First-principles data

[r2SCAN] CuIn4Nb5O20 (P-1, triclinic) (remark: the magnetic order is undecided): net magnetic moment = 0.07 μB/atom
[r2SCAN] Ga2N4SnZn (I-4, tetragonal): density = 6.37 g/cm³, energy above competing phases = 14 meV/atom, cohesive energy = 4.05 eV/atom
[r2SCAN] AlNb4(010) surface (Fmmm, orthorhombic): surface energy = 2.00 J/m2
[r2SCAN] BaPdPt2 (P63/mmc, hexagonal): density = 12.99 g/cm³, energy above competing phases = 5 meV/atom, cohesive energy = 5.06 eV/atom, states at Fermi level = 0.65 per eV per atom
[HSE06] Ge16Hf7O48Si (P2, monoclinic): formation energy = -2.27 eV/atom
[r2SCAN] γ-H3NiZr: net magnetic moment = 0.00 μB/atom
[optB86b-vdW] γ-GeSe (P63mc): net magnetic moment = 0.00 μB/atom
[r2SCAN+rVV10] InSe6Y3(221) surface (Cmc21, orthorhombic): surface energy = 0.62 J/m2